Calculated properties

Q: What does r²SCAN+SOC give for In substituting for Ge (site 1 of 3) in Pt2Ni12Ge7 (space group P-6) (1 in 14)?
A: The density of states within about 0.4 eV of the Fermi energy is 0.490 states/eV per atom.

Q: What does PET-MAD-S 1.6 (machine-learned potential) give for Pd$_8$SbSe$_2$ (space group C2/m, monoclinic)?
A: The heat of formation is -0.28 eV per atom.

Q: What does PBEsol give for Ir$_2$BiSbSe$_2$ (space group P2$_1$, monoclinic)?
A: The average electron effective mass is 0.26 m_0.

Q: What does SG4 give for BaSrRhGe (space group R3m, rhombohedral)?
A: The density of states within about 0.4 eV of the Fermi energy is 0.917 states/eV per atom.

Q: What does r2SCAN give for a sodium substitutional on calcium (8-fold site) in Ca$_2$Ir$_2$GaSi (space group P4mm, tetragonal) (1 out of 8)?
A: The substitution energy is 0.94 eV.

Q: What does HISS+SOC give for Rb$_2$Pt$_3$S$_4$(110) surface (space group Fmmm, orthorhombic) (5.5-Å-thick slab)?
A: The calculated lowest direct band-gap energy E$_{dir}$ is 1.345 eV.

Task: estimate the r2SCAN result for a tin substitutional on aluminum (site 4 of 4) in WMoCuAl$_9$ (space group P312, trigonal) (1 out of 27).
Answer: density of states within about 0.4 eV of the Fermi energy 0.437 states/eV per atom

Task: estimate the PBEsol result for BaLaAgS$_3$ (space group P2$_1$/m, monoclinic).
Answer: mean atomic volume 24.3 Å3/atom

Task: estimate the PBEsol result for a (010)-oriented film of Sr$_2$Zn$_3$O$_5$ (ca. 8 Å thick, in the ordered crystal's own setting, outermost Zn sites occupied by Cd).
Answer: conduction band minimum below the vacuum level 3.17 eV

Q: What does HSE06 give for Fe$_7$Co(11$\bar{2}$0) surface (space group P$\bar{6}$m2, hexagonal) (4.9-Å-thick slab) (remark: doubtful)?
A: The density of states within about 0.2 eV of the Fermi energy is 0.468 states/eV per atom.

Task: estimate the PBEsol result for WRhPtNi(100) surface (space group I$\bar{4}$m2, tetragonal) (5.7-Å-thick slab).
Answer: density of states within about 0.2 eV of the Fermi energy 1.195 states/eV per atom

Task: estimate the r2SCAN result for TaW$_2$Mo$_8$(001) surface (space group C2/m, monoclinic) (11.9-Å-thick slab).
Answer: density of states within about 0.2 eV of the Fermi energy 0.626 states/eV per atom

Q: What does LDA give for YScRhPt(110) surface (space group P4mm, tetragonal) (9.4-Å-thick slab) (remark: doubtful: it includes the strain energy of another functional's geometry)?
A: The surface energy per unit area is 1.44 J/m^2.

Q: What does PET-OMat-S (machine-learned potential) give for a neutral chromium vacancy (site 2 of 2) in Mo$_5$Cr$_3$N$_8$ (space group Pmm2, orthorhombic) (32-atom cell, μ$_i$ = μ$_i$(pure element))?
A: The ΔE$_f$ is 0.95 eV.

Task: estimate the r²SCAN+rVV10 result for NbPdSi(10$\bar{1}$0) surface (space group P$\bar{6}$2m, hexagonal) (14.8-Å-thick slab).
Answer: surface energy per unit area 2.39 J/m^2

Task: estimate the Stillinger-Weber (force field) result for CdHg$_3$Se$_3$Te (space group R3m, rhombohedral).
Answer: elastic stiffness coefficient c$_{44}$ 17.77 GPa, ν$_{VRH}$ 0.324, isotropic aggregate V$_P$ 3.152 km s⁻¹, transverse wave speed c$_T$ in a polycrystalline solid 1.609 km s⁻¹ and Debye temperature from elastic constants 173.8 K

Task: estimate the HSE06 result for a neutral barium vacancy (site 2 of 3) in Ba$_3$Mn$_2$CoO$_9$ (space group R3m, rhombohedral) (calculated in a cell of 30 atoms).
Answer: density of states within about 0.4 eV of the Fermi energy 0.045 states/eV per atom, spin polarization P close to the Fermi level -99.88 %, total magnetic moment per cell 4 Bohr magnetons and largest single-site spin moment (m$_{max}$) 2.700 Bohr magnetons

Q: What does HISS give for TaMo$_2$ (space group P4/mmm, tetragonal)?
A: The calculated E$_{gap}$ is 0.00 eV.

Q: What does PBEsol give for Al substituting for Pb in alpha-PbO2 (space group Pbcn) (1 in 8)?
A: The substitution energy is -3.27 eV.

Task: estimate the TASK result for thallous bromide(10$\bar{1}$0) surface (space group P6$_3$/mmc, hexagonal) (11.6-Å-thick slab).
Answer: conduction band minimum below the vacuum level 1.01 eV

Task: estimate the MACE-MPA-0 (machine-learned potential) result for a neutral Ge vacancy in BaAuGe (space group P63/mmc) (24-atom cell, from the pure elements).
Answer: ΔE$_f$ 0.85 eV

Q: What does SevenNet-l3i5 (machine-learned potential) give for Y$_3$Si (space group Pnma, orthorhombic)?
A: The frequency of the lowest Γ-point optical mode (negative values denote imaginary frequencies) is 52.57 cm-1.

Task: estimate the N12 result for Y$_6$Rh$_5$Ga(001) surface (space group Immm, orthorhombic) (14.5-Å-thick slab).
Answer: work function Φ 3.06 eV

Q: What does PBEsol give for Sc$_2$RuCo(110) surface (space group Fm$\bar{3}$m, cubic) (8.8-Å-thick slab)?
A: The surface energy per unit area is 2.12 J/m^2.